formula & system & method & maximum C-Fe-C angle [degrees] \\
\hline
gaseous FeBr(CO)4⁻ & singlet, anion of: bromotetracarbonyliron & ωB97X-D3(BJ) & 120 \\